{"formula": "AcBr2I", "sg": "Cmcm", "xc": "MACE-MPA-0 (machine-learned potential)", "lowest optical-branch frequency at the BZ center (negative for an imaginary mode) [cm-1]": 40.52}
{"formula": "VMnFeGa", "sg": "F-43m, No. 216", "xc": "PET-OMat-S (machine-learned potential)", "isotropic aggregate V_P [km/s]": 6.307, "polycrystalline shear wave velocity [km/s]": 3.434, "Debye temperature from elastic wave velocities [K]": 498.1}
{"formula": "Sn3Se2S4", "sg": "P-1, No. 2", "xc": "rev-vdW-DF2", "remark": "doubtful", "effective mass of electrons [m₀]": 0.34}
{"formula": "Rh2NiAl3", "sg": "P4/mmm, No. 123", "case": "neutral vacant Al site (8-fold site), 24-atom cell", "xc": "r2SCAN", "average displacement of first-nearest-neighbor atoms away from the defect site [angstrom]": -0.011, "maximum displacement of a host atom from its unrelaxed position [angstrom]": 0.084}
{"formula": "Ag3Cu2(110)", "sg": "I4/mmm, No. 139", "case": "4.0 Å film", "xc": "HSE06", "calculated VBM–CBM gap [eV]": 0.00}
{"formula": "Y5PdIn4(101)", "sg": "P4/mmm, No. 123", "case": "13.8 Å film", "xc": "PET-OMAD-S (machine-learned potential)", "surface energy σ [J/m^2]": 1.16}
{"formula": "ordered Cd0.75Hg0.25Te", "sg": "I-42m, No. 121", "case": "Bi dopant on a Te site, 1 in 16", "xc": "r2SCAN", "remark": "doubtful", "total spin magnetic moment of the cell [μ_B]": 0.333, "highest spin moment of any atom [μ_B]": 0.092}
{"formula": "Sc2SiS", "sg": "R-3m, No. 166", "xc": "PET-OMat-S (machine-learned potential)", "remark": "without LO-TO splitting", "highest-frequency Γ mode without LO–TO splitting [cm-1]": 364}
{"formula": "A15 Nb3Pt", "sg": "Pm-3n", "xc": "AM05", "remark": "doubtful: the average over energy may be far from the value at the Fermi level itself, and can even change the other way", "N(E) within ~0.4 eV of E_F [states/eV per atom]": 1.111}
{"formula": "Co3Si", "sg": "P63/mmc, No. 194", "case": "Mo dopant on a Co site, 1 in 18", "xc": "r2SCAN", "a [angstrom]": 4.943, "c-axis length [angstrom]": 3.946, "⟨d_NN⟩ (dopant site, 12-fold coordination) [angstrom]": 2.503, "volumetric strain based on volume per atom [%]": 2.954}
{"formula": "InGaAl3P5", "sg": "Imm2", "case": "(100) surface, 5.9 Å film", "xc": "r2SCAN", "valence band maximum below the vacuum level [eV]": 5.66}
{"formula": "Y5Ru2O12", "sg": "C2/m, No. 12", "case": "Rh dopant on a Ru site, 1 in 4", "xc": "r2SCAN", "substitution energy [eV]": 1.26}
{"formula": "Fe3GaAl2(110)", "sg": "P4/mmm, No. 123", "case": "8.1 Å film", "xc": "r2SCAN", "magnetization M [μB per atom]": 1.07}
{"formula": "Ti4NiZn(110)", "sg": "P4/mmm, No. 123", "case": "6.3 Å film", "xc": "LDA", "remark": "doubtful: it includes the strain energy of another functional's geometry", "surface energy σ [J/m^2]": 2.46}
{"formula": "NiCu4(101)", "sg": "I4/mmm, No. 139", "case": "5.0 Å film", "experiment": "bulk Cu0.8Ni0.2 (alloy): band gap = 0 eV (metallic, no gap)", "xc": "HSE06", "calculated VBM–CBM gap [eV]": 0.00}
{"formula": "rhenium ditelluride", "case": "atomically thin sheet", "xc": "LDA", "electron affinity [eV]": 3.87}
{"formula": "MgPbP2", "sg": "I-42d", "xc": "r2SCAN", "mean atomic volume [Å3/atom]": 26.4}
{"formula": "Sc8C5", "sg": "C2/m, No. 12", "case": "neutral vacant Sc site (site 3 of 3), 26-atom cell", "xc": "r2SCAN+D3(BJ)-ATM", "N(E) within ~0.4 eV of E_F [states/eV per atom]": 0.357}
{"formula": "SrZn2Al5", "sg": "Immm, No. 71", "xc": "PBEsol", "N(E) within ~0.2 eV of E_F [states/eV per atom]": 0.283, "Voigt–Reuss–Hill shear modulus [GPa]": 40.22, "aggregate Young's modulus Y (VRH) [GPa]": 100.1, "Poisson's ratio (Hill)": 0.244, "isotropic aggregate V_P [km/s]": 5.530, "polycrystalline shear wave velocity [km/s]": 3.216}
{"formula": "NbAu2Ag(110)", "sg": "P4/mmm, No. 123", "case": "8.1 Å film", "xc": "LDA", "remark": "doubtful: it includes the strain energy of another functional's geometry", "surface energy σ [J/m^2]": 2.02}
{"formula": "Ca2CdSb2(010)", "sg": "Pnma, No. 62", "case": "9.2 Å film", "xc": "HISS+SOC", "calculated VBM–CBM gap [eV]": 1.01}
{"formula": "SrNb2V2O11", "sg": "Cm, No. 8", "case": "Hf dopant on a vanadium site (site 1 of 2), 1 in 4", "xc": "r2SCAN", "remark": "doubtful: two programs disagree under PBEsol", "highest spin moment of any atom [μ_B]": 0.768}
{"formula": "ordered In0.5Ga0.5Se", "sg": "P3m1, No. 156", "case": "Bi dopant on a Se site (site 4 of 4), 1 in 16", "xc": "r2SCAN+D3(BJ)", "a [angstrom]": 3.873, "c-axis length [angstrom]": 16.82, "⟨d_NN⟩ (dopant site, 3-fold coordination) [angstrom]": 2.904, "volumetric strain based on volume per atom [%]": 1.461}
{"formula": "Co3Pt2NiSi3", "sg": "P3m1", "case": "Bi substituting for Si (next to 7 Co and 1 Pt), 1 in 12", "xc": "r2SCAN-L", "N(E) within ~0.4 eV of E_F [states/eV per atom]": 0.645}